Calculated properties

crystal & symmetry & system & functional & remark & initial-state As 3d binding-energy shift from the perfect crystal (mean over 4 atoms 2.4 Å from the defect's centre) [eV] \\
\hline
zinc-blende GaAs & F-43m & Os on Ga's site, charge +1 & r2SCAN & such values missed their lab check; one k-point can split like atoms by about 0.3 eV & 0.49 \\